We ran DFT-PBEsol on a thin (100)-oriented layer of intermetallic ScRhPtIn (~11 Å thick, outermost In replaced by Sn) and found that its average nearest-neighbor distance is 2.714 Å, its vertical height h between the lowest and highest atoms is 8.999 Å and its nearest-neighbor distance between a substituted site and the rest of the film is 2.722 Å.
We ran DFT-PBEsol on the tetragonal intermetallic Ba₂SrGa(110) surface (space group P4/mmm, no. 123) (11.6 Å slab) and found that its average DOS within approximately ±0.2 eV of the Fermi level is 1.094 states/eV per atom.
We ran DFT-HSE06 on an iodine dopant on a tellurium site in a sheet of Ga₂S₂Te (on 1 of 12 sublattice sites) (remark: doubtful: it includes the strain energy of another functional's geometry) and found that its substitution energy E_sub is -0.3 eV.
We ran DFT-PBEsol on tetragonal cesium silver chloride (Cs₂AgCl₇) (space group I4/mmm, no. 139) and found that its formation energy from the elements is -1.1 eV atom⁻¹.